First-principles data

C-type yttrium(III) oxide, Zr<sub>Y</sub> defect, charge 0, spin 1/2, on the Y site with 6 O at a mean 2.28 Å, about C3 symmetry, nucleus: Y with 6 O at 2.24 to 2.34 Å, 3.81 Å from the atom with the most spin, mean of 3 alike
functional: r²SCAN on HSE06 geometries
remark: hardly checked against measurements for such a metal; the isotropic part lacks core polarization
isotropic hyperfine constant a of yttrium-89: 0.04 MHz
anisotropic ⁸⁹Y hyperfine parameter b (A∥ = a + 2b): -1.21 MHz

low-density amorphous structure of InGaZnO<sub>4</sub> at 5.24 grams per cubic centimetre, metal atom (of those within 4 Å) whose 1s level changes most at an O vacancy (charge +2)
functional: r²SCAN ΔSCF
remark: not checked against measurements; a learned potential made the glass; without the cell's charged background, about 0.2 eV higher per unit of positive charge; some sites aren't minima in HSE06; some sites include a lasting rearrangement of the glass
In 3d XPS binding-energy shift from the element's average in the defect-free film (mean over 6 In-occupied sites): 0.61 eV
lowest In 3d binding energy shift among 6 In sites with respect to the In average in the defect-free film: 0.34 eV
In 3d core-level binding energy shift relative to the In average in the defect-free film (maximum over 6 sites where the atom is In): 1.18 eV

bare GaN(10-10), band of the symmetric C-H stretch of CH3 bonded to Si (the lower in wavenumber of 2 such; one mode per cell) at the reacting site after the step SiMe3(NMe2) → SiMe3* + NMe2*, 1.0 nm² cell
functional: rev-vdW-DF2
remark: the product may have lower forms
harmonic vibrational frequency: 2888 cm^-1

OH/NH-terminated β-Si<sub>3</sub>N<sub>4</sub>(0001) (6.0 OH/nm², 6.0 NH/nm²), etch step (*N)2(*NH)Si(OH) + H2O(g) → (*N)(*NH)Si(OH)2 + *NH (H2O breaking the Si-N back bond (to *N), with a neighbouring group of the surface as the proton's relay), simulation box with 1.50 nm² in-plane area
functional: rev-vdW-DF2//r²SCAN+rVV10
remark: r2SCAN+rVV10 missed its lab check on barriers; the saddle may be that of another motion; the surface is metastable, as it has a lower form
barrier height ΔE‡ above the adsorbed pre-reaction complex: 1.90 eV
energy of the transition state with respect to the infinitely separated reactants: 1.32 eV
E<sub>a</sub> (reverse): 0.50 eV

the reaction RhF6* → RhF5* + F* on Si-terminated MnP-type RhSi(011) (axes b < a < c) precovered with 3.8 N(CH3)2 per nm², 1.58 nm² cell
functional: rev-vdW-DF2
remark: this method missed its lab check on clean surfaces' barriers; the layer rearranges into a higher form than its reference, and a lower one may exist; any barrier to entering the layer is left out
transition-state energy referenced to the vapour-phase reactant: -6.52 eV

an O vacancy holding one H in amorphous In-Ga-Sn-Zn oxide (In:Ga:Sn:Zn = 2:1:1:2), mean over sites
functional: HSE06 (relaxed in HSE06)
remark: a learned potential made the glass; not checked against measurements; the RPA puts such levels lower in energy; some of its traps are shallow in r2SCAN, and may ionise in a larger cell; at some sites another trap is over 1 eV lower
trap depth E<sub>c</sub> − E<sub>t</sub> (+/-): -0.76 eV
+1/-1 defect level depth below the conduction band edge (positive = below E<sub>C</sub>), after any hop to a lower-energy site in each charge state: -0.82 eV

B at the coincidence interface of Cu(111) with Ti-terminated TiN(111), one solute atom per 0.66 nm², matched at 4:3 surface cells, rotated by 30°, TiN strained by -2.4% and -2.4%
functional: RPBE
remark: the same calculation in r2SCAN missed its lab check; an idealized interface, with no sites tried inside the TiN; the conductor would break within itself first
Rice-Wang embrittlement energy per solute atom, signed negative for embrittlers and positive for cohesion enhancers, solute ending up on the TiN fracture surface: 0.48 eV

polar orthorhombic (Pca21) Hf0.75Zr0.25O2 with Mg on 3.12% of the cation sites and compensating vacancies on 1.56% of the O sites, stress-free, one quasi-random Hf23Zr8MgO63 cell
functional: r²SCAN+rVV10
mean static dielectric constant at fixed strain: 21.7
static relative permittivity ε<sub>r</sub> along the long axis a at constant strain: 19.1
static dielectric tensor component ε<sub>22</sub> at constant strain: 23.1
polar-axis (c) static dielectric constant, strain-clamped: 23.0

Ir-Al compound IrAl (space group No. 221), Ge<sub>Ir</sub> defect
functional: RPBE on r²SCAN geometries
remark: not checked against measurements
dissolution energy of Ge with elemental bulk Ge and Ir as reference states: 3.16 eV

diamond(111), with one H on each top C atom, ordered monolayer of the alkene C8H8 (C-H* + R-CH=CH2 → C-CH2CH2R*, R = phenyl), 5.21 molecules per nm², 2 per cell
functional: rev-vdW-DF2
average number of bonds anchoring the adsorbate to the surface: 1 per molecule
mean bond length from the molecule's C to the surface's C: 1.59 Å

the reactant complex of the gas-phase protolysis TaI5 + (CH3)2NNH2 → Ta(CH3N(CH3)NH)I4 + HI, singlet
functional: ωB97X-D3(BJ)
Ta-I internuclear distance for the bond broken in going from reactants to products: 2.68 Å
Ta-I Mayer bond order (bond broken by the reaction): 1.18
H-N internuclear distance for the bond broken in going from reactants to products: 1.02 Å
H-N Mayer bond order (bond broken by the reaction): 0.95
Ta-N bond distance (bond that forms during the reaction): 2.37 Å
Mayer bond order of the Ta–N bond formed in the reaction: 0.41

phosphosilicate glass with one P to eight Si (modelled as Si32P4O74), reaction Si-O + H2S → Si-SH + H-O of one molecule with one Si-O bond, mean over 3 typical bonds
functional: rev-vdW-DF2 on r²SCAN+rVV10 geometries
remark: the same calculation in r2SCAN+rVV10 missed its lab check on reaction energies; the glass is a bond-switching model
reaction energy ΔE referenced to the isolated molecule and the bare glass, negative if favorable: 1.25 eV

reaction [Pt(OH)<sub>4</sub>(H<sub>2</sub>O)<sub>2</sub>] + C<sub>3</sub>H<sub>4</sub>O<sub>4</sub> ⇌ [Pt(C<sub>3</sub>H<sub>2</sub>O<sub>4</sub>)(OH)<sub>2</sub>(H<sub>2</sub>O)<sub>2</sub>] + 2 H<sub>2</sub>O in aqueous solution, ligand, in any protonation state: malonate
functional: ωB97M-V/SMD//B3LYP-D4 with 12 explicit outer waters plus a DLPNO-CCSD(T) correction found without them
remark: not checked against measurements, and ωB97M-V/SMD's mean absolute error on binding constants is 2.5 log units
log10(K<sub>eq</sub>) at T = 25 °C: 10.1

MoP (molybdenum phosphide) (space group No. 187), O bound to the P vacancy, O adjacent to 3 Mo
functional: DFT (r2SCAN)
O vibrational energy ħω (lowest of three modes, frozen host lattice): 50 meV
O LVM energy (middle of 3 modes, fixed host): 52 meV
vibrational quantum hν of O in a rigid host (stiffest of three modes): 52 meV

Ge(111), with one H on each top Ge atom, etch step (*Ge)GeCl3 → *GeCl + GeCl2(g) (GeCl2 leaving; once the site has reacted with 2 HCl), 1.25 nm² cell
functional: r²SCAN+rVV10
remark: its k-points omit Γ, so the gap may be too wide
slab HOMO energy vs. vacuum before the reaction step: -5.42 eV
E<sub>LUMO</sub> − E<sub>vac</sub> of the slab before reaction: -4.38 eV

amorphous indium gallium zinc oxide with an atomic ratio of In:Ga:Zn = 1:2:1, Zn atom (neighbours O at 1.87, 1.93 and 1.93 Å; nearest metal Ga at 3.13 Å; 2.02 Å from the defect) at an O vacancy with two H 2.4 and 2.7 Å away (charge +1; as H2; the missing O was bonded to 1 In, 1 Ga and 1 Zn; the metals nearest to the vacant site are Ga at 2.0 Å, Zn at 2.0 Å, In at 2.9 Å, Ga at 3.1 Å and Ga at 3.2 Å)
functional: HSE06 on r²SCAN geometries
remark: a learned potential made the glass; this form is never the stable one in HSE06
s-projected atomic spin population (PAW sphere): 0.019 electrons
l = 1 projected spin population in the atom's PAW augmentation sphere: 0.027 electrons
local d spin magnetization in the PAW sphere: 0.010 electrons

polar orthorhombic (Pca21) ZrO2 with Sc on 12.5% of the cation sites and compensating vacancies on 3.12% of the O sites, (001) film at -2% biaxial strain, one quasi-random Zr28Sc4O62 cell
functional: DFT (r2SCAN)
remark: not checked against measurements; the polar phase is strongly distorted; linear only in small fields
mean static dielectric constant at fixed strain: 31.9
out-of-plane static dielectric constant at fixed strain: 47.9
static relative permittivity ε<sub>r</sub> along the long axis a at constant strain: 21.6
static dielectric tensor component ε<sub>22</sub> at constant strain: 26.3
polar-axis (c) static dielectric constant, strain-clamped: 47.9

Si(OEt)4 adsorbed on bare TiN(111), ending in Ti, coverage 0.68 per nm², reacted: split into SiC6H15O3 (on Ti) and C2H5O (on Ti), 1 Si-O bond opened
functional: r²SCAN+rVV10
remark: this method missed its lab check; the slab's magnetism is unchecked; the slab's magnetism is probably much exaggerated; other products may be lower
reactive adsorption energy from the gas (negative if exothermic): -4.39 eV

amorphous In-Zn oxide (In:Zn = 1:3), O atom (of a hydroxyl; neighbours Zn at 1.97 Å (which has 5 O), Zn at 2.00 Å (4 O), Zn at 2.02 Å (4 O); H at 1.000 Å; 1.0 Å from the defect) at interstitial H (charge -1; as a hydroxyl; nearest metals Zn at 2.2 Å, Zn at 2.4 Å, Zn at 2.5 Å, Zn at 2.5 Å and Zn at 2.6 Å)
functional: LAK ΔSCF on r²SCAN geometries
remark: a learned potential made the glass; it may ionize in a larger cell; metals trap two of the electrons, and in HSE06 such forms are almost never as stable as charge +1; without the cell's charged background, about 0.2 eV higher per unit of positive charge
core-electron binding energy shift ΔCEBE of O 1s from the O mean in the defect-free film: 1.15 eV

a shorted capacitor of wurtzite AlN (0001) between IrAl(110) electrodes, 8 cation planes thick, CsCl-type IrAl strained to fit the film, abrupt single-domain model, polarized from bottom to top, with one N vacancy in the outermost layer at the top interface, one per 83 Å², neutral cell
functional: r²SCAN+rVV10
remark: not checked against measurements; the electrode is strained by up to 5.8%
relaxed vacancy–N nearest-neighbor distance: 2.95 Å
relaxed vacancy–Ir nearest-neighbor distance: 2.79 Å
relaxed vacancy–Al nearest-neighbor distance: 1.68 Å

wurtzite aluminum nitride, nearest-neighbor Ga<sub>Al</sub>–S<sub>N</sub> pair, charge 0, spin 1/2, about Cs symmetry, nucleus: S with 3 Al at 2.21 to 2.25 Å and 1 Ga at 2.36 Å, part of the defect, 2.36 Å from the atom with the most spin
functional: r²SCAN on HSE06 geometries
quadrupole coupling constant (QCC) eQV_zz/h for sulfur-33: -0.49 MHz
local spin population from Voronoi analysis: -0.003 electrons

Pt (platinum) (space group No. 225), freestanding 0.68-nm-thick (111)-oriented thin film, 3-atomic-layer slab, ordered Cl adsorption on the top side at a coverage of 7.5 × 10¹⁴ atoms/cm²
functional: DFT-PBEsol
remark: this method missed its lab check on elements' work functions
mean work function φ (upper and lower surfaces): 5.64 eV

InN(0001)-2×2, N adatom structure, H-covered, reaction AlCl3(g) + H* → AlCl2* + HCl(g) (exchange with a surface group; the molecule's Cl atom bonds to the surface group's H atom, and the rest of the molecule stays on the surface) at a surface N adatom, slab model with a 1.30 nm² lateral cell
functional: r²SCAN+rVV10
remark: not checked against measurements
adsorption energy before reaction (negative if bound): -3.29 eV
energy of reaction between isolated reactants and isolated products: 0.22 eV
energy of the adsorbed products relative to the separated reactants, before desorption: -0.24 eV
E<sub>des</sub> of the gaseous product: 0.46 eV

hcp Ru (11-21)[1-100] symmetric tilt grain boundary containing Ga, one impurity atom per 0.84 nm²
functional: RPBE
remark: only its sign in r2SCAN was checked against measurements
change in Griffith work of interfacial separation per solute atom (Rice-Wang, negative if embrittling), solute kept at the site where cleavage finds it: -1.31 eV

N<sub>2</sub>H<sub>4</sub>* → 2 NH<sub>2</sub>* reaction on the (111) facet of Ir carrying 1.9 EtCp ligands per nm², slab area 1.61 × 10⁻¹⁴ cm² per cell
functional: rev-vdW-DF2
remark: this method missed its lab check on clean surfaces' barriers; any barrier to entering the layer is left out
transition-state energy referenced to the vapour-phase reactant: -0.93 eV

Mo-Al compound Mo<sub>3</sub>Al (space group No. 223), B bound to the Mo vacancy
functional: RPBE on rescaled r²SCAN geometries
remark: not checked against measurements
base-10 logarithm of the number of vacancies per host atom needed to bind half of the boron atoms at 100 °C: -40.3
base-10 logarithm of the number of vacancies per host atom needed to bind half of the boron atoms at 400 °C: -22.9
base-10 logarithm of the number of vacancies per host atom needed to bind half of the boron atoms at 800 °C: -14.8

zinc-blende indium(III) arsenide, Rh<sub>In</sub> defect
functional: DD-RSH-CAM
remark: a lower state may be missing; unreliable, as a larger cell changes the relaxation energy greatly; this method missed its lab check on levels
reorganization energy for hole capture by the q = 0 defect: 0.26 eV

one Ga atom on free-standing nanoporous graphene with a F-terminated one-ring pore (6 C atoms removed, 6 rim atoms each bonded to one F)
functional: HSE06+rVV10 on r²SCAN+rVV10 geometries
remark: not checked against measurements; a trap on the path costs more to leave
out-of-plane migration barrier through the layer from the landing site: 0.56 eV

amorphous In-Ga oxide (In:Ga = 1:1), Ga atom (bonded to 4 O; to 5 O without the defect; 2.03 Å from the defect) at an O vacancy (charge +2; the missing O was bonded to 2 In and 2 Ga; nearest metals Ga at 2.0 Å, Ga at 2.1 Å, In at 2.4 Å, In at 2.5 Å and Ga at 3.2 Å)
functional: DFT (r2SCAN)
remark: not checked against measurements; a learned potential made the glass; without the cell's charged background, about 0.2 eV higher per unit of positive charge; with the core hole its sign may differ
initial-state ΔBE(Ga 1s) vs. the Ga mean in the defect-free film: 0.00 eV
ΔE<sub>B</sub>(Ga 1s, initial state) with respect to the same site in the defect-free cell: 0.11 eV

hexagonal La<sub>2</sub>O<sub>3</sub>, clean (0001) surface, ordered monolayer of the alcohol C8H18O (R-OH → RO* + H*, R = octyl, H* on a surface anion)
functional: r²SCAN+rVV10 on rev-vdW-DF2 geometries
remark: not checked against measurements; a small difference, which magnifies errors; at one density or more, includes a rearrangement of the surface
reaction energy per additional molecule as coverage goes from 2.99 to 3.74 nm⁻² (negative if favourable): -2.5 eV
reaction energy per additional molecule as coverage goes from 3.74 to 4.99 nm⁻² (negative if favourable): -1.5 eV

ferroelectric orthorhombic hafnium dioxide, W<sub>Hf</sub> defect, μ<sub>tot</sub>(q = -3) = 1 μB, μ<sub>tot</sub>(q = -4) = 0 μB
functional: HISS + one-dimensional multiphonon theory with HSE06 coupling
remark: the repulsion is overstated; such values missed their lab check badly, and real capture can be far faster
electron capture cross section by direct multiphonon emission at 300 K for the defect in charge state -3: 2.3e-20 cm²

otherwise clean Si<sub>0.5</sub>Ge<sub>0.5</sub>(001)(2×1) of an unrelaxed epilayer lattice-locked to silicon, −2.0% biaxial strain, reaction SiHCl* → SiH* + Cl* (decomposition of an adsorbed fragment; the group's Cl moves to a surface Si atom that is two bonds from its site) bridging the two atoms of one dimer (Si and Si), slab model with a 2.36 nm² lateral cell
functional: transition-state theory on HSE06-D3(BJ)//r²SCAN+rVV10
remark: r2SCAN+rVV10 missed its lab check on barriers; may be too high, as neighbouring dimers tilt alike at a saddle; one random arrangement of the alloy
log10[k(400 °C)/s⁻¹]: 7.0
log10[k(600 °C)/s⁻¹]: 8.3
log10[k(800 °C)/s⁻¹]: 9.1
log10[k(1000 °C)/s⁻¹]: 9.7